Calculated properties

When a neutral Cu vacancy in Ni5Cu4 [I4/mmm] (27-atom cell, Ni-rich) is calculated with MACE-MPA-0 (machine-learned potential), the defect formation enthalpy ΔHf is 1.49 eV. When V_{Se}^{0} in a sheet of SbSe2 (48-atom cell, Se-rich) is calculated with PET-OMAD-S (machine-learned potential), the defect formation enthalpy ΔHf is 0.20 eV. We ran MACE-MPA-0 (machine-learned potential) on a neutral H interstitial in Y4InSe3 [I4/mmm] (32-atom cell, from the pure elements) and found that its defect formation enthalpy ΔHf is 0.05 eV. When Ni_{Pt}^{0} (site 2 of 4) in Ni3Pt4Si8Ti [Pm, No. 6] (32-atom cell, from the pure elements) is calculated with PBEsol, the defect formation enthalpy ΔHf is 0.47 eV. We ran r2SCAN on V_{Ru}^{0} in CuRuZn2 [C2/m, No. 12] (36-atom cell, from the pure elements) and found that its defect formation enthalpy ΔHf is 1.01 eV. When V_{Ag}^{0} (next to 3 Ag, 1 Se and 3 Te) in ordered Ag2Se0.25Te0.75 [P1, No. 1] (24-atom cell, from the pure elements) is calculated with r2SCAN+D3(BJ)+SOC (remark: doubtful: it includes the strain energy of another functional's geometry), the defect formation enthalpy ΔHf is 0.59 eV. We ran HSE06 on a neutral Mg-on-Cu antisite in MgCu2Zn10 [P-1] (26-atom cell, from the pure elements) (remark: doubtful: it includes the strain energy of another functional's geometry) and found that its defect formation enthalpy ΔHf is 1.00 eV. We ran r2SCAN+SOC on V_{Ir}^{0} in IrNi3Si2 [Pmc21, No. 26] (24-atom cell, from the pure elements) (remark: doubtful: it includes the strain energy of another functional's geometry) and found that its defect formation enthalpy ΔHf is 1.26 eV.